Computed values

tetragonal Al2ClF5 in I4/mmm, #139 by vdW-DF-cx (remark: doubtful: it includes the strain energy of another functional's geometry) → enthalpy of mixing ΔH_mix from the Pm-3m end members AlF3 and AlCl3 84.46 meV/atom